Calculated properties

With r²SCAN+rVV10, we obtain for a freestanding (111)-oriented film of cubic HfO2 (P-43m, 5 cation layers thick) (in-plane lattice relaxed, with areas as cut, bare, held to its symmetry) (remark: this method missed its lab check; keeps its phase only while its symmetry is held) a percentage change from bulk in the separation of cation layers 1 and 2 (labelled from the surface whose vacuum level is higher) of 2.6 %, a percentage change from bulk in the separation of cation layers 2 and 3 (labelled from the surface whose vacuum level is higher) of 4.9 %, a percentage change from bulk in the separation of cation layers 3 and 4 (labelled from the surface whose vacuum level is higher) of 5.2 % and a percentage change from bulk in the separation of cation layers 4 and 5 (labelled from the surface whose vacuum level is higher) of 5.0 %.